Simulation summary

| compound | symmetry | case | method | remark | result |
|---|---|---|---|---|---|
| Ag single atom + V_Se(top) in free-standing 1H-MoSe₂ monolayer | - | - | HSE06+rVV10 on r2SCAN+rVV10 geometries | the same calculation in r2SCAN+rVV10 missed its lab check | adsorption energy at the most stable site, relative to the isolated atom (positive = bound) 2.82 eV; ETS − E_free atom for penetration through the sheet 1.87 eV; energy of the most strongly bound site measured from the adatom state on the pristine sheet -2.08 eV; energy of the penetration transition state referenced to the adatom on the pristine sheet 2.61 eV |
| one Al atom on free-standing pristine monolayer 1T-HfS2 | - | - | r2SCAN+rVV10 | this method missed its lab check | adsorption energy at the most stable site, relative to the isolated atom (positive = bound) 2.35 eV; energy relative to bulk Al at its deepest site 1.39 eV |
| one Mo adatom on Stone-Wales-defective free-standing graphene | - | - | r2SCAN+rVV10 | this method missed its lab check | adsorption energy at the most stable site, relative to the isolated atom (positive = bound) 1.60 eV; ETS − E_free atom for penetration through the sheet 1.38 eV; energy relative to bulk Mo at its deepest site 4.39 eV; formation energy of the pass-through transition state, referenced to bulk Mo 7.37 eV; energy of the most strongly bound site measured from the adatom state on the pristine sheet -1.31 eV; energy of the penetration transition state referenced to the adatom on the pristine sheet 1.67 eV |
| single Ag atom on freestanding monolayer h-BN with a single B vacancy whose 3 rim atoms are exchanged for O | - | - | HSE06+rVV10 on r2SCAN+rVV10 geometries | the same calculation in r2SCAN+rVV10 missed its lab check | adsorption energy at the most stable site, relative to the isolated atom (positive = bound) 0.23 eV; ETS − E_free atom for penetration through the sheet 3.69 eV; energy of the most strongly bound site measured from the adatom state on the pristine sheet -0.05 eV; energy of the penetration transition state referenced to the adatom on the pristine sheet 3.86 eV |
| one Bi atom on a free-standing octahedral (1T) ZrS₂ monolayer missing one S atom from the upper face and a nearest S atom from the lower face | - | - | HSE06+rVV10 on r2SCAN+rVV10 geometries | the same calculation in r2SCAN+rVV10 missed its lab check; may not be converged; the empty opening is metastable | adsorption energy at the most stable site, relative to the isolated atom (positive = bound) 3.77 eV; ETS − E_free atom for penetration through the sheet -1.84 eV; energy of the most strongly bound site measured from the adatom state on the pristine sheet -3.21 eV; energy of the penetration transition state referenced to the adatom on the pristine sheet -1.27 eV |
| Al | Fm3̄m | Si on one Al site paired with F displaced from the center of a second, vacant Al site, 108-site supercell, 4.11 Å apart, on lattice sites 2.82 Å apart, sharing no host neighbours, F beside 3 Al | r2SCAN | this method missed its lab check on indium's pairs in Cu and Ag; may include binding to the vacancy beside F | binding energy (positive for attraction) 0.072 eV |
| one gold atom on free-standing monolayer 1H-WSe₂ with a vacancy of one tungsten and all its six selenium neighbours | - | - | HSE06+rVV10 on r2SCAN+rVV10 geometries | the same calculation in r2SCAN+rVV10 missed its lab check; the empty opening is metastable | adsorption energy at the most stable site, relative to the isolated atom (positive = bound) 5.24 eV; energy of the most strongly bound site measured from the adatom state on the pristine sheet -4.44 eV |
| free-standing monolayer h-BN with a four-atom hole (one N and its three neighbours) whose 6 rim atoms each carry one H, plus one adsorbed Ni atom | - | - | r2SCAN+rVV10 | this method missed its lab check; a lower state that displaces an atom of the sheet isn't counted | adsorption energy at the most stable site, relative to the isolated atom (positive = bound) 0.79 eV; energy relative to bulk Ni at its deepest site 4.06 eV; energy of the most strongly bound site measured from the adatom state on the pristine sheet -0.13 eV |
| one Hf atom on free-standing graphene with a single C vacancy whose 3 rim atoms are replaced by N | - | - | RPBE on r2SCAN+rVV10 geometries | the same calculation in r2SCAN+rVV10 missed its lab check | adsorption energy at the most stable site, relative to the isolated atom (positive = bound) 5.54 eV; ETS − E_free atom for penetration through the sheet -3.99 eV; energy of the most strongly bound site measured from the adatom state on the pristine sheet -4.66 eV; energy of the penetration transition state referenced to the adatom on the pristine sheet -3.10 eV |
| Nb adatom on freestanding N-doped divacancy graphene with 4 N atoms substituted at the vacancy edge | - | - | HSE06+rVV10 on r2SCAN+rVV10 geometries | the same calculation in r2SCAN+rVV10 missed its lab check | adsorption energy at the most stable site, relative to the isolated atom (positive = bound) 7.98 eV; ETS − E_free atom for penetration through the sheet -7.13 eV; energy of the most strongly bound site measured from the adatom state on the pristine sheet -6.78 eV; energy of the penetration transition state referenced to the adatom on the pristine sheet -5.93 eV |
| Fe/1H-MoSe₂ free-standing monolayer with a four-Se vacancy cluster made of two adjacent empty columns (one Fe atom) | - | - | rev-vdW-DF2 on r2SCAN+rVV10 geometries | the same calculation in r2SCAN+rVV10 missed its lab check | adsorption energy at the most stable site, relative to the isolated atom (positive = bound) 4.46 eV; ETS − E_free atom for penetration through the sheet -3.95 eV; energy of the most strongly bound site measured from the adatom state on the pristine sheet -2.60 eV; energy of the penetration transition state referenced to the adatom on the pristine sheet -2.10 eV |
| one Li adatom on free-standing monolayer 1H-MoS₂ carrying a columnar O double substitution of S | - | - | RPBE on r2SCAN+rVV10 geometries | the same calculation in r2SCAN+rVV10 missed its lab check | adsorption energy at the most stable site, relative to the isolated atom (positive = bound) 1.82 eV; ETS − E_free atom for penetration through the sheet 3.58 eV; energy of the most strongly bound site measured from the adatom state on the pristine sheet -0.41 eV; energy of the penetration transition state referenced to the adatom on the pristine sheet 4.99 eV |
| Cu | Fm3̄m | W-Cl complex formed by replacing two Cu atoms with one W and one Cl, 108-site supercell, 4.92 Å apart, on lattice sites 5.05 Å apart, sharing 1 host neighbour | PBEsol on rescaled r2SCAN geometries | the same calculation in r2SCAN missed its lab check on indium's pairs in Cu and Ag | binding energy (positive for attraction) 0.081 eV |
| one Mn atom on a free-standing octahedral (1T) ZrS₂ monolayer missing one S atom from the upper face and a nearest S atom from the lower face | - | - | RPBE on r2SCAN+rVV10 geometries | the same calculation in r2SCAN+rVV10 missed its lab check; includes a lasting relaxation of the sheet; the empty opening is metastable | adsorption energy at the most stable site, relative to the isolated atom (positive = bound) 2.45 eV; ETS − E_free atom for penetration through the sheet -1.15 eV; energy of the most strongly bound site measured from the adatom state on the pristine sheet 0.04 eV; energy of the penetration transition state referenced to the adatom on the pristine sheet 1.33 eV |
| single gold atom on free-standing graphene with a C monovacancy under a 2% biaxial tensile strain | - | - | RPBE on r2SCAN+rVV10 geometries | the same calculation in r2SCAN+rVV10 missed its lab check | adsorption energy at the most stable site, relative to the isolated atom (positive = bound) 2.21 eV; ETS − E_free atom for penetration through the sheet 0.06 eV; energy of the most strongly bound site measured from the adatom state on the pristine sheet -2.41 eV; energy of the penetration transition state referenced to the adatom on the pristine sheet -0.14 eV |
| Mn single atom + V_S(top) in free-standing 1H-TaS₂ monolayer | - | - | rev-vdW-DF2 | the same calculation in r2SCAN+rVV10 missed its lab check | adsorption energy at the most stable site, relative to the isolated atom (positive = bound) 3.20 eV; ETS − E_free atom for penetration through the sheet -0.95 eV; energy relative to bulk Mn at its deepest site 0.73 eV; formation energy of the pass-through transition state, referenced to bulk Mn 2.99 eV; energy of the most strongly bound site measured from the adatom state on the pristine sheet 0.41 eV; energy of the penetration transition state referenced to the adatom on the pristine sheet 2.67 eV |
| one scandium atom on free-standing monolayer 1H-MoSe₂ with a vacancy of one molybdenum and all its six selenium neighbours | - | - | r2SCAN+rVV10 | this method missed its lab check; includes a lasting relaxation of the sheet; the empty opening is metastable | adsorption energy at the most stable site, relative to the isolated atom (positive = bound) 7.07 eV; energy relative to bulk Sc at its deepest site -2.87 eV; energy of the most strongly bound site measured from the adatom state on the pristine sheet -5.07 eV |
| CuAl₂ | I4/mcm | H-N interstitial pair, θ phase structure, 96-site supercell, 4.45 Å apart, sharing no host neighbours, H beside 2 Al, N beside 4 Al | PBEsol on rescaled r2SCAN geometries | not checked against measurements | binding energy (positive for attraction) 0.031 eV |
| one Na atom on free-standing graphene with a single C vacancy | - | - | rev-vdW-DF2 on r2SCAN+rVV10 geometries | the same calculation in r2SCAN+rVV10 missed its lab check | adsorption energy at the most stable site, relative to the isolated atom (positive = bound) 2.10 eV; ETS − E_free atom for penetration through the sheet 3.65 eV; energy of the most strongly bound site measured from the adatom state on the pristine sheet -1.39 eV; energy of the penetration transition state referenced to the adatom on the pristine sheet 4.36 eV |
| isolated K atom on substrate-free 1H-WS₂ single layer with a through-thickness S divacancy, one S atom missing from each face at the same lateral site | - | - | rev-vdW-DF2 on r2SCAN+rVV10 geometries | the same calculation in r2SCAN+rVV10 missed its lab check | adsorption energy at the most stable site, relative to the isolated atom (positive = bound) 2.32 eV; ETS − E_free atom for penetration through the sheet 6.75 eV; energy of the most strongly bound site measured from the adatom state on the pristine sheet -1.14 eV; energy of the penetration transition state referenced to the adatom on the pristine sheet 7.93 eV |
| lone Mo atom on a substrate-free pristine GaS single layer | - | - | r2SCAN+rVV10 | this method missed its lab check | adsorption energy at the most stable site, relative to the isolated atom (positive = bound) 2.51 eV; energy relative to bulk Mo at its deepest site 3.48 eV |
| isolated Hf atom on substrate-free 1H-WSe₂ single layer with a through-thickness Se divacancy, one Se atom missing from each face at the same lateral site | - | - | RPBE on r2SCAN+rVV10 geometries | the same calculation in r2SCAN+rVV10 missed its lab check | adsorption energy at the most stable site, relative to the isolated atom (positive = bound) 4.68 eV; ETS − E_free atom for penetration through the sheet -1.40 eV; energy of the most strongly bound site measured from the adatom state on the pristine sheet -3.69 eV; energy of the penetration transition state referenced to the adatom on the pristine sheet -0.41 eV |
| Re single atom + V_S(top) in free-standing 1H-MoS₂ monolayer | - | - | rev-vdW-DF2 on r2SCAN+rVV10 geometries | the same calculation in r2SCAN+rVV10 missed its lab check; a second code binds it more weakly; a lower state that displaces an atom of the sheet isn't counted | adsorption energy at the most stable site, relative to the isolated atom (positive = bound) 4.60 eV |
| single Li adatom on a free-standing pristine 1T-PtS₂ monolayer | - | - | rev-vdW-DF2 on r2SCAN+rVV10 geometries | the same calculation in r2SCAN+rVV10 missed its lab check | adsorption energy at the most stable site, relative to the isolated atom (positive = bound) 2.11 eV; ETS − E_free atom for penetration through the sheet 0.42 eV |
| one sodium atom on free-standing monolayer 1H-WSe₂ with a vacancy of one tungsten and all its six selenium neighbours | - | - | RPBE on r2SCAN+rVV10 geometries | the same calculation in r2SCAN+rVV10 missed its lab check; the empty opening is metastable | adsorption energy at the most stable site, relative to the isolated atom (positive = bound) 2.74 eV; ETS − E_free atom for penetration through the sheet -2.46 eV; energy of the most strongly bound site measured from the adatom state on the pristine sheet -2.57 eV; energy of the penetration transition state referenced to the adatom on the pristine sheet -2.29 eV |
| single Fe atom on freestanding monolayer 1H-WS₂ with one W and three adjacent S atoms removed from the upper face | - | - | RPBE on r2SCAN+rVV10 geometries | the same calculation in r2SCAN+rVV10 missed its lab check | adsorption energy at the most stable site, relative to the isolated atom (positive = bound) 5.00 eV; energy of the most strongly bound site measured from the adatom state on the pristine sheet -3.79 eV |
| single Au atom on a freestanding h-BN sheet, one layer thick, with a divacancy | - | - | rev-vdW-DF2 on r2SCAN+rVV10 geometries | the same calculation in r2SCAN+rVV10 missed its lab check | adsorption energy at the most stable site, relative to the isolated atom (positive = bound) 5.56 eV; ETS − E_free atom for penetration through the sheet -5.40 eV; energy of the most strongly bound site measured from the adatom state on the pristine sheet -5.19 eV; energy of the penetration transition state referenced to the adatom on the pristine sheet -5.03 eV |
| single W adatom on a free-standing pristine 1T-PtSe₂ monolayer | - | - | RPBE on r2SCAN+rVV10 geometries | the same calculation in r2SCAN+rVV10 missed its lab check; may not be converged | adsorption energy at the most stable site, relative to the isolated atom (positive = bound) 5.04 eV; ETS − E_free atom for penetration through the sheet -4.04 eV |
| one Fe atom on a suspended graphene membrane with two adjacent carbon atoms missing | - | - | r2SCAN+rVV10 | this method missed its lab check | adsorption energy at the most stable site, relative to the isolated atom (positive = bound) 6.20 eV; energy relative to bulk Fe at its deepest site -1.32 eV; energy of the most strongly bound site measured from the adatom state on the pristine sheet -5.54 eV |
| one Cu atom on free-standing graphene with a divacancy whose 4 rim atoms are replaced by N | - | - | HSE06+rVV10 on r2SCAN+rVV10 geometries | the same calculation in r2SCAN+rVV10 missed its lab check | adsorption energy at the most stable site, relative to the isolated atom (positive = bound) 5.55 eV; energy of the most strongly bound site measured from the adatom state on the pristine sheet -5.30 eV |
| single Cu adatom on free-standing pristine monolayer 1H-WSe₂ under 6% biaxial tensile strain | - | - | HSE06+rVV10 on r2SCAN+rVV10 geometries | the same calculation in r2SCAN+rVV10 missed its lab check | adsorption energy at the most stable site, relative to the isolated atom (positive = bound) 1.63 eV; ETS − E_free atom for penetration through the sheet -0.78 eV |
| one Ta atom on free-standing monolayer 1H-MoS2 with one S vacancy in the upper face | - | - | r2SCAN+rVV10 | this method missed its lab check; a lower state that displaces an atom of the sheet isn't counted | adsorption energy at the most stable site, relative to the isolated atom (positive = bound) 6.29 eV; energy relative to bulk Ta at its deepest site 2.01 eV; energy of the most strongly bound site measured from the adatom state on the pristine sheet -3.17 eV |